| Compound | Symmetry | Functional | Y 4d electron count per atom (filled states) | Centre of gravity of the occupied Y 4d states with respect to the Fermi energy [eV] | Sc 3d electron count per atom (filled states) | Centre of gravity of the occupied Sc 3d states with respect to the Fermi energy [eV] | Pd 4d electron count per atom (filled states) | Centre of gravity of the occupied Pd 4d states with respect to the Fermi energy [eV] |
|---|---|---|---|---|---|---|---|---|
| Y₃Sc₄Pd₄ | Immm | r2SCAN meta-GGA | 2.0 | -1.75 | 1.8 | -1.60 | 9.3 | -3.63 |